Calculated properties

HfNb2VN4 (space group P3m1); PBEsol; min. optical phonon freq. at Γ (imag. as negative): 94.48 cm⁻¹